Calculated properties

Task: estimate the ωB97M-V//r²SCAN+rVV10 result for an inhibitor layer of 1-hexene (bound by BuCHCH2 + H* → C6H13*) on amorphous SiO2 with 4.1 OH per nm² (1.45 nm² cell) (remark: r2SCAN+rVV10 missed its lab check on layers' densities and losses; one patch of a glass that a learned potential made; the slab has a lower form; this layer may not form).
Answer: maximum coverage before sites run out or added molecules gain over 0.6 eV less than the first 3.4 molecules per nm²

Q: What does LAK with a full core hole on r²SCAN geometries give for an O atom (neighbours Ga at 1.83 Å (which has 4 O), Zn at 1.90 Å (4 O), In at 2.17 Å (5 O)) in amorphous-phase InGaZnO4 (defect-free, melt-quenched sample 4, broadened by 1 eV, energy scale aligned to the experimental peak of ZnO) (remark: not checked against measurements; a learned potential made the glass)?
A: The O K-edge absorption cross section at the 1st of 2 peaks is 0.98 Mb and the X-ray absorption cross-section σ at the 2nd of 2 O K-edge peaks is 0.33 Mb.

Task: estimate the one-shot HSE06 on r²SCAN+rVV10 orbitals and geometries result for an M-phase (P21/c) ZrO2 (010) film with 6 layers of metal ions and vacuum on both sides (HF adsorbed on both faces, 2 per 27 Å² on each) (remark: not checked against measurements; sensitive to the arrangement of H; the k-mesh can miss a band edge).
Answer: average ionization potential of the two surfaces 8.43 eV, χ (mean of both faces) 2.94 eV and calculated electronic band gap (counting any surface states) 5.49 eV

Q: What does HSE give for a titanium vacancy defect (Vac_Ti) in rutile titania (charge 0, spin 1, about C1 symmetry, nucleus: O with 2 Ti at 1.80 Å, 2.49 Å from the atom with the most spin) (remark: the state is in doubt)?
A: The isotropic part of the ¹⁷O hyperfine tensor is -0.68 MHz, the anisotropic ¹⁷O hyperfine coupling constant b (A∥ = a + 2b) is -1.32 MHz, the electric quadrupole interaction constant eQV_zz/h of O-17 is -1.04 MHz, the η_Q is 0.45, the Voronoi spin population of the atom is 0.013 electrons and the local p-channel spin population (PAW-sphere projection) is 0.011 electrons.

Task: estimate the ωB97M-V//ωB97X-D3(BJ) result for the gas-phase dissociative ionization e⁻ + ZnMe(dmp) → ZnMe + dmp⁺ (rearranged) + 2 e⁻ (dmp: 3-dimethylaminopropyl) (remark: not checked against measurements).
Answer: thermochemical threshold E_th(0 K) 8.28 eV

Task: estimate the transition-state theory on optB88-vdW//r²SCAN+rVV10 result for (tert-butyl)phosphine adsorbed on bare Si(100), with buckled dimers (p(2×2)) (1.18 nm² cell) (remark: not checked against measurements).
Answer: Arrhenius activation energy of molecular desorption at 250 °C 1.56 eV, log10 of the rate coefficient for molecular desorption in s⁻¹ at 150 °C -1.4, log10 of the rate coefficient for molecular desorption in s⁻¹ at 250 °C 2.2, log10 of the rate coefficient for molecular desorption in s⁻¹ at 350 °C 4.6 and log10 of the rate coefficient for molecular desorption in s⁻¹ at 450 °C 6.3

Task: estimate the r²SCAN+rVV10 result for Ru substitutional at the Mo site of freestanding single-layer 2H-MoTe2 (remark: not checked against measurements).
Answer: E^f[D^0] with hcp Ru and bcc Mo as reservoirs 1.16 eV

Task: estimate the ωB97M-V//r²SCAN+rVV10 result for the Si2H6/Si0.5Ge0.5(100) adsorption system, clean p(2×2) substrate with buckled dimers (adsorbed without dissociation, 0.82/nm²) (remark: the same calculation in r2SCAN+rVV10 missed its lab check; one random arrangement of the alloy; at best metastable, as a reacted form is lower in r2SCAN+rVV10).
Answer: ΔE_ads (negative means binding) -0.75 eV

Q: What does RPBE give for a single aluminum adatom at an A-type step, with its square microfacet, on Cu(111)?
A: The E(step foot) − E(terrace) is -0.719 eV.

Task: estimate the PBEsol with a finer k-mesh on r²SCAN+rVV10 geometries result for a tetragonal P4mm PbZr0.5Ti0.5O3(001) ferroelectric capacitor with Al(001) electrodes under short-circuit boundary conditions (17 cation planes thick, ending in (Zr,Ti)O2, ordered alloy, fcc Al strained to fit the film, abrupt single-domain model) (remark: the same calculation in HSE06 missed its lab check; carriers spilled into the film in r2SCAN+rVV10, so barriers and fields reflect a pinned band edge, not the interface).
Answer: electron Schottky barrier height with polarization pointing away from the interface -0.13 eV, electron Schottky barrier height with polarization pointing toward the interface 0.49 eV, hole barrier Φ_h at the interface with negative bound polarization charge 2.52 eV and φ_Bp at the interface where P points from the film into the electrode 1.90 eV

Q: What does a collision-limit estimate on ωB97M(2)//PBE0-D3(BJ) give for the gas-phase reaction AlH3(py) → AlH3 + pyridine (py: pyridine) (remark: not checked against measurements)?
A: The upper limit of log10 k∞ (k∞ in s⁻¹) at 200 °C is 2.7, the upper limit of log10 k∞ (k∞ in s⁻¹) at 300 °C is 5.1 and the upper limit of log10 k∞ (k∞ in s⁻¹) at 400 °C is 6.8.

Q: What does rev-vdW-DF2 give for breakdown of RuO(OH) already adsorbed on ruthenium (0001) into RuO* and OH*?
A: The Ru-O bond length in the transition state (breaking bond) is 2.83 angstrom, the ν_imag of the transition state (magnitude, slab frozen) is 100 1/cm, the total net Bader charge of the adsorbed species in the TS geometry is -0.83 e and the zero-point energy correction to the forward activation energy is -0.03 eV.

Q: What does transition-state theory on r²SCAN+rVV10 give for the reaction Ge2H6 → GeH2(GeH3)* + H* on bare Ge(100) slab with buckled Ge–Ge dimers in p(2×2) periodicity (1.28 nm² supercell, gas pressure 10 Pa) (remark: this method missed its lab check on sticking probabilities; a lower path may exist; the product can fall back, so it assumes a further step that takes 1 s; with estimated vibrations)?
A: The log₁₀ of the net reaction rate per surface site (s⁻¹) at 150 °C, side reactions ignored is 3.3, the log₁₀ of the net reaction rate per surface site (s⁻¹) at 250 °C, side reactions ignored is 3.1, the log₁₀ of the net reaction rate per surface site (s⁻¹) at 350 °C, side reactions ignored is 2.1 and the log₁₀ of the net reaction rate per surface site (s⁻¹) at 450 °C, side reactions ignored is 0.4.

Q: What does rev-vdW-DF2 give for the band of the antisymmetric deformation of CH3 bonded to N (the lower in wavenumber of 2 such; 2 modes per cell) at the reacting site after the step SiMe3(NMe2) → SiMe3* + NMe2* on clean (-111) surface of HfO2 in the monoclinic phase (in-plane cell area of 1.3 nm²) (remark: not checked against measurements; the product may have lower forms)?
A: The surface-normal component of the infrared intensity per cell is 5.6 km/mol.

Task: estimate the r²SCAN+rVV10 result for the reaction O-H* + MoO2Cl2 → O-MoO2Cl* + HCl at a full inhibitor layer of methanesulfonic acid (bound by MeSO3H + OH* → CH3SO3* + H2O; 3.6 per nm²), less one molecule per cell, on amorphous Al2O3 with 7.2 OH per nm² (1.11 nm² cell) (remark: one patch of a glass that a learned potential made; the slab has a lower form).
Answer: net Bader charge of the reacting O atom at the TS -1.37 e, net Bader charge of the reacting H atom at the TS 0.52 e, net Bader charge of the reacting Mo atom at the TS 2.56 e and net Bader charge of the reacting Cl atom at the TS -0.61 e

Q: What does optB88-vdW//rev-vdW-DF2 give for the reaction CH3CCH* → CH3CC* + H* on Si-terminated CoSi2(111) (remark: not checked against measurements)?
A: The reaction energy with each species adsorbed separately is 0.84 eV.